DFT results

According to PET-OMAD-S (machine-learned potential), TiPd2Al intermetallic (P63/mmc, no. 194) has a lowest q = 0 optical phonon frequency ν_opt (minus sign if imaginary) of 66.82 1/cm.